- surface decomposition of CH₂NH* to CH₂N* + H* on the Si termination of TaSi₂(101̄2): optB88-vdW//rev-vdW-DF2 (remark: not checked against measurements; the surface itself rearranges) ΔE_rxn (species adsorbed separately) -0.20 eV
- indium gallium oxide (amorphous, 2 In per 1 Ga), Ga atom (bonded to 5 O; 2.55 Å from the defect) at interstitial H (charge +1; as a hydroxyl; nearest metals Ga at 2.4 Å, In at 2.4 Å, Ga at 2.6 Å, Ga at 2.6 Å and In at 2.8 Å): HSE06 on r2SCAN geometries (remark: such values missed their lab check; a learned potential made the glass; includes a lasting rearrangement of the glass) C_Q (e²qQ/h) of ⁷¹Ga -25.1 MHz
- supported Sn_4 cluster on bare θ-TaN(0001), Ta-terminated, without surface reaction: PBEsol (remark: the same calculation in r2SCAN+rVV10 missed its lab check; a larger cell may hold a lower, longer shape) energy of the heaped or upright form less the flat-lying form 1.55 eV
- amorphous phase of Si₃N₄, reaction Si-N + HCl → Si-Cl + H-N of one molecule with one Si-N bond, one scissile bond of 1.66 Å chosen for a low-energy product, 4 N around the attacked Si, 3 Si around the leaving N at 113° and 121° to the scissile bond: r2SCAN+rVV10 (remark: this method missed its lab check on reaction energies; a learned potential made the glass; other bonds change too; the molecule splits at another bond first; the attacked bond doesn't fully break) Gibbs energy of reaction ΔrG (25 °C, all partial pressures 1 bar) 0.51 eV, Gibbs energy of reaction ΔrG (400 °C, all partial pressures 1 bar) 1.14 eV, Gibbs energy of reaction ΔrG (900 °C, all partial pressures 1 bar) 1.95 eV
- Si/Ti co-doped tetragonal ZrO₂ (P42/nmc) with 6.25% Si and 6.25% Ti on the cation sites, fully relaxed, single Zr₂₈Si₂Ti₂O₆₄ SQS: LDA (remark: the same calculation in r2SCAN+rVV10 missed its lab check; the cell is held, and may deform if free) average clamped static dielectric constant 37.6, lowest principal static κ at fixed strain 21.8, intermediate principal value of the clamped static dielectric tensor 41.7, largest principal static dielectric constant at fixed strain 49.4
- amorphous oxide with a metal composition of In:Ga:Zn = 3:1:1, Zn atom (neighbours O at 1.88, 1.95 and 1.96 Å; H at 1.73 Å; nearest metal Zn at 2.89 Å; 1.73 Å from the defect) at an O vacancy holding one H (charge 0; as H on metal; the missing O was bonded to 3 In; nearest metals In at 1.9 Å, In at 2.1 Å, In at 2.5 Å, Zn at 2.6 Å and In at 3.6 Å): HSE06 on r2SCAN geometries (remark: not checked against measurements; a learned potential made the glass; the isotropic part lacks core polarization; this form is never the stable one in HSE06) Fermi contact term a_iso for ⁶⁷Zn 8.8 MHz, ⁶⁷Zn hyperfine principal value (smallest in magnitude) 6.8 MHz, intermediate-magnitude principal value of the ⁶⁷Zn hyperfine tensor 7.9 MHz, ⁶⁷Zn HFC tensor principal value of greatest magnitude 11.8 MHz
- gas-phase ion-pair formation e⁻ + InEt2Cl → InEt2⁺ + Cl⁻ + e⁻: CCSD(T)//ωB97X-D3(BJ) (remark: not checked against measurements) thermodynamic threshold energy at 0 K 6.52 eV
- interstitial H₂ molecule in a-InZnO with In:Zn = 1:2, averaged over void-adjacent sites: r2SCAN (remark: a learned potential made the glass; not checked against measurements) smallest single-jump activation barrier for converting H₂ into one metal-coordinated H and one OH (q = 0) 0.38 eV, lowest barrier for an elementary H₂ migration step at charge 0 1.11 eV